Computed values

Mo(OH)Cl2(ad) → Mo(OH)Cl(ad) + Cl(ad) on β-Mo2N(001) (Mo/N-terminated) | harmonic transition-state theory on rev-vdW-DF2 (remark: this method missed its lab check on barriers) | log10 k_f(200 °C) in s⁻¹ 12.2 | log10 k_f(300 °C) in s⁻¹ 12.3 | log10 k_f(400 °C) in s⁻¹ 12.3 | log10(k_rev/s⁻¹) at 300 °C, per site at unit coverages 10.2
rhombohedral triniobium octaiodide (Nb3I8) in R-3m | RPBE//rev-vdW-DF2 (remark: not checked against measurements; open d shells are described poorly without a U) | G_f at 200 °C vs. solid Nb and I2 gas at 1 bar (harmonic) -0.165 eV/atom | G_f at 300 °C vs. solid Nb and I2 gas at 1 bar (harmonic) -0.102 eV/atom | G_f at 400 °C vs. solid Nb and I2 gas at 1 bar (harmonic) -0.040 eV/atom